First-principles data

α-cristobalite SiO2(101) with 4.9 Cl per nm², etch step (*O)2SiCl2 + Cl2(g) → (*O)SiCl3 + *OCl (Cl2 breaking the Si-O back bond; once the site has reacted with 1 HCl), 1.63 nm² cell by transition-state theory on HSE06-D3(BJ)//r2SCAN+rVV10 with a CCSD(T) cluster correction (remark: r2SCAN+rVV10 missed its lab check on barriers; a lower path may exist) => log₁₀[r(1 Torr, 25 °C)/s⁻¹] for reaction from the gas phase (r per free site) -48.3, log₁₀[r(1 Torr, 250 °C)/s⁻¹] for reaction from the gas phase (r per free site) -26.8, log₁₀[r(1 Torr, 600 °C)/s⁻¹] for reaction from the gas phase (r per free site) -15.1, decadic logarithm of the barrier-crossing rate constant in s⁻¹ from the adsorbed state at 25 °C -42.6, decadic logarithm of the barrier-crossing rate constant in s⁻¹ from the adsorbed state at 250 °C -19.4, decadic logarithm of the barrier-crossing rate constant in s⁻¹ from the adsorbed state at 600 °C -7.1